PBEsol gives Cs2Al2As2S (C2/m) (pressurized to 2 GPa) a V/N of 27.0 Å^3/atom.
PBEsol predicts that Na2LiI3Br6 (C2/m) has a crystallographic density Dx of 3.665 g/cm^3, a mean nearest-neighbor separation of 2.754 Å, an a-axis lattice constant of 7.632 Å, a lattice constant b of 13.36 Å, a c-axis length of 8.559 Å and a conventional-cell β of 108.5 deg.
DD-r2SCANH predicts that KMg4Bi3 (R-3m) has a calculated minimum vertical band gap of 0.780 eV.
PET-MAD-S 1.6 (machine-learned potential) predicts that Pd2AuZn3 (P4/mmm) (pressurized to 2.5 GPa) (remark: without LO-TO splitting) has a highest Γ-point phonon frequency of 203 cm⁻¹.
SevenNet-0 (machine-learned potential) predicts that MnIn (P6/mmm) (+2% uniaxial strain along [11-20]) (remark: without LO-TO splitting) has a highest Γ-point phonon frequency of 239 cm⁻¹.
TM gives B2AsSb (R3m) ((0001) in-plane biaxial strain of +1.6%) a strain-induced change in total energy of 7.282 meV per atom and an average in-plane normal stress (+ tensile, − compressive) of 4.573 GPa.
PBEsol+DMFT gives TiGeN2O (Cc) a largest local d moment surviving at long times in the paramagnet of 0.016 Bohr magnetons and a maximum instantaneous local moment of a d shell of 1.274 Bohr magnetons.
r2SCAN+rVV10 predicts that Al4NiZn3 (P4/mmm) has a heat of formation of -0.11 eV per atom.
EAM (force field) gives Ti2Ag (I4/mmm) a V/N of 17.9 Å^3/atom.
r2SCAN+D3(BJ) predicts that GaAsSiSe (P3m1) has an a-axis lattice constant of 3.716 Å, a c-axis length of 7.921 Å, a crystallographic density Dx of 4.413 g/cm^3 and a mean nearest-neighbor separation of 2.397 Å.
Stillinger-Weber (force field) gives zinc-blende CdS (F-43m) (-1% uniaxial strain along [110]) a strain-induced change in total energy of 0.823 meV per atom and a uniaxial stress (tension positive) of -1.067 GPa.
r2SCAN predicts that Na2InGaH4 (Amm2) (uniaxial ε_[001] = +2.4%, ε⊥ = 0) has a lowest optical-branch frequency at the BZ center (negative for an imaginary mode) of -45.67 cm⁻¹.